Calculated properties

Al(CH₃)BrCl on the Al-terminated (110) surface of Al₃Ta by rev-vdW-DF2 -> ΔZPVE on adsorption 0 eV, Bader net charge Q_ads -0.88 e, adsorption-induced work function shift Δφ for a surface area of 1.4 nm² per adsorbate 0.34 eV, top harmonic vibrational frequency of the adsorbed species 3001 cm^-1
amorphous Al2O3 with 7.2 OH per nm², reaction OH* + imidazole → N2C3H3* + H2O, 1.11 nm² cell by ωB97M-V//r2SCAN+rVV10 (remark: not checked against measurements; one patch of a glass that a learned potential made; other bonds change too; the slab has a lower form) -> E(adsorbed products) − E(separated reactants) -0.15 eV, reaction energy from the separated reactants to the separated products 0.84 eV, energy cost of desorbing the volatile by-product 0.99 eV
gaseous Ru(Me-amd)(CO)⁻, triplet, anion of: carbonyl(N,N'-dimethylacetamidinato)ruthenium by ωB97X-D3(BJ) -> ZPE 3.754 eV
Zr₅NiSb₃ (P6₃/mcm, No. 193), r2SCAN-relaxed structure by PBEsol -> mean Fermi velocity vF 3.47 ×10⁵ m/s
β-Si₃N₄(0001) terminated with 6.0 NH₂ and 6.0 NH groups per nm², reaction N-H* + Si2H6 → N-SiH3* + SiH4 (first ligand exchange), surface supercell of 1.50 nm² by r2SCAN+rVV10 -> zero-point vibrational energy (ZPVE) correction to the barrier height, measured from the adsorbed state -0.07 eV, ΔZPE of the transition state relative to the separated reactants -0.02 eV, zero-point vibrational energy (ZPVE) correction to the adsorption energy of the reactant before it reacts 0.05 eV, change in the reaction energy on including ZPE, for separated reactants going to separated products -0.06 eV
Th at the Ir(111)/β-Si₃N₄(0001) coincidence interface, substitution at the most open Ir site, coverage one solute per 1.60 nm², 25 and 3 surface cells matched, relative rotation 30°, Si₃N₄ strained 3.2% and 3.2% by r²SCAN (remark: not checked against measurements; an idealized interface, with no sites tried inside the Si3N4; the solute relaxes over 1 Å off that site) -> ΔE_seg (bulk Ir substitutional reference, negative = exothermic segregation) -5.85 eV
surface reaction SiH₃Cl* → SiH₃* + Cl* on the Si-terminated IrSi(011) surface (axes b < a < c) by rev-vdW-DF2 (remark: not checked against measurements) -> energy of reaction with all species adsorbed separately -1.65 eV
Ti on an outer site of S in free-standing monolayer TiS3 by HSE06 -> highest accessible stable charge state q 1 e, q_min (stable charge states) 0.00 e
β-gallium oxide (C2/m, No. 12), V_O, at the O site with 3 Ga neighbors (average distance 1.91 Å), spin moment 1 μB in the +1 charge state and 0 μB in the 0 charge state, with the 0 charge state in a metastable structure by HSE06 (remark: one charge is never the lowest (negative U); such barriers missed their lab check, and real ones can be far lower) -> Marcus barrier for electron capture in charge state +1 0.00 eV
TiO₂ (rutile phase, 8-f.u. supercell, 1 Ti replaced with Zr), (110) thin film, 0% in-plane biaxial strain, C2/m structure, parent rutile axes a ≤ b by LDA (remark: the same calculation in r2SCAN+rVV10 missed its lab check; for one orientation of the dopants; r2SCAN+rVV10 missed a lab check of how strain shifts anatase's soft mode; undoped rutile TiO2 comes out much too soft) -> frequency of the soft mode polarized along a 51 cm^-1, wavenumber of the soft transverse optical phonon polarised along b 51 cm^-1, soft phonon frequency for polarization along c 86 cm^-1, relative contribution of the soft mode to the lattice dielectric constant along a 0.30, soft-mode fraction of the ionic dielectric tensor component ε_ion,bb 0.30, relative contribution of the soft mode to the lattice dielectric constant along c 0.51
gas-phase reaction B(OH)2 → B(OH) + OH by CCSD(T)//PBE0-D3(BJ) (remark: not checked against measurements) -> bond dissociation energy at 298 K (as an enthalpy) 401.9 kJ/mol
CH₃CHNCH₃(a) → CH₃CNCH₃(a) + H(a) on IrAl(110)-Al/Ir by harmonic transition-state theory on r2SCAN+rVV10//rev-vdW-DF2 (remark: the same calculation in rev-vdW-DF2 missed its lab check on barriers) -> log10 kf(200 °C) in s⁻¹ 10.1, log10 kf(300 °C) in s⁻¹ 10.7, log10 kf(400 °C) in s⁻¹ 11.2, base-10 logarithm of the per-site reverse rate constant in s⁻¹ at 300 °C and unit coverages 1.8, reactive sticking coefficient at 300 °C (log10) 0.0
gas-phase dissociative electron attachment e⁻ + TiCl3(OMe) → TiCl3 + OCH3⁻ by B2GP-PLYP-D3(BJ)//ωB97X-D3(BJ) (remark: not checked against measurements) -> Eth (thermochemical, 0 K) 2.79 eV
an antiparallel bilayer of ZrSe2 in AbC AcB stacking, sites lettered from the bottom, anions in capitals by r2SCAN+rVV10 (remark: not checked against measurements) -> Δφ (electrostatic potential in vacuum, above minus below) 64.2 mV, avg. ESP at upper-layer atoms minus avg. ESP at lower-layer atoms 54.2 mV, transferred electron density Δn (bottom layer → top layer) -1.49 ×10¹² cm⁻²
Ti(OEt)4 adsorbed on bare C54-TiSi2(001), adsorbed as the whole molecule, 0.64 per square nanometre by rev-vdW-DF2 (remark: the thin slab distorts; the surface is metastable, as it has a lower form) -> closest bonding distance of adsorbate O to surface Ti 1.95 Å
clean (001)-oriented monoclinic HfO₂ surface, surface Hf atom (bonded to 6 O; 1.1 Å below the surface's top heavy atom; one of 4 alike) by PBEsol ΔSCF on r2SCAN+rVV10 geometries (remark: its lab check passed, but had no case like this; the surface is metastable, as it has a lower form; less sure for a transition metal in a compound) -> Hf 4f7/2 chemical shift referenced to the substrate's own Hf 4f7/2 line -0.12 eV
the gas-phase dissociative ionization e⁻ + MoOBr3 → MoBr3⁺ + O + 2 e⁻ by r2SCAN-D4//ωB97X-D3(BJ) (remark: not checked against measurements) -> Eth (thermochemical, 0 K) 14.78 eV
Hf-site Sn in free-standing 1T-HfS₂ single layer by r2SCAN+rVV10 -> stable charge state at midgap Fermi level 0.00 e
hexagonal 2H-MoSe₂ (P63/mmc) with Mo sites 2% occupied by Ta (3.2×10²⁰ dopants/cm³), bulk layered host at its undoped r2SCAN+rVV10 lattice constants, regularly spaced neutral dopants, without spin-orbit effects by LAK on r2SCAN+rVV10 geometries (remark: not checked against measurements) -> number of free holes per dopant atom 1
SiMe3Cl adsorbed on bare RuO2(110), coverage 0.85 per nm², intact by rev-vdW-DF2 (remark: at best metastable, as a reacted form is lower in r2SCAN+rVV10) -> closest bonding distance of adsorbate Cl to surface Ru 2.53 Å
ligand-exchange intermediate for Ga(C₂H₅)₃(g) + BH₃(g) → GaH(C₂H₅)₂(g) + BH₂CH₂CH₃(g), on the singlet surface, new bonds made with the old ones still present by PBE0-D3(BJ)//ωB97X-D3(BJ) (remark: not checked against measurements) -> ΔH_298 with respect to the isolated reactants -134.4 kJ/mol
ordered Sc₀.₁₂₅Al₀.₈₇₅N (Cm, No. 8), Si_N, alloy with ordered site occupancy, 2a crystallographic site with 4 adjacent aluminum atoms, 1.94 Å away on average, μi set to the energy per atom of each pure element by rev-vdW-DF2 with HSE06 band edges (remark: not checked against measurements) -> energy of defect formation with the Fermi level at the gap centre 7.29 eV, most stable charge state with the Fermi level at midgap 0.00 e
bare (110) face of tungsten, reaction MoOCl4 → MoOCl3* + Cl* at a full inhibitor layer of aniline (bound by aniline → C6H6N* + ½ H2; 2.0 per nm²), 1.48 nm² supercell, gas pressure 10 Pa by transition-state theory on r2SCAN+rVV10 (remark: not checked against measurements; with estimated vibrations) -> activation energy for reaction out of the adsorbed state from the Arrhenius equation at 400 °C 0.56 eV, log₁₀ of the Arrhenius prefactor for the surface reaction starting from the adsorbed state, in s⁻¹, at 400 °C 13.2, log10 of the rate constant from the adsorbed state in s⁻¹ at 400 °C 9.0, log10 of the reverse rate constant in s⁻¹ at 400 °C 10.6, log10(r_fwd / s⁻¹) per site at 400 °C, reverse reaction neglected 4.1
gas-phase dissociation GaMe2Ph → GaMePh + CH3 by B2GP-PLYP-D3(BJ)//ωB97X-D3(BJ) (remark: not checked against measurements) -> BDE at 0 K 3.23 eV